HSE06 on r2SCAN geometries gives an O atom (bonded to 1 In and 3 Zn at 1.91 to 2.25 Å) in amorphous InGaZnO4 of low density (5.24 g/cm³) (defect-free, quenched sample 2) (remark: such values missed their lab check; a learned potential made the glass) a ¹⁷O quadrupole coupling C_Q (eQV_zz/h) of 2.07 MHz.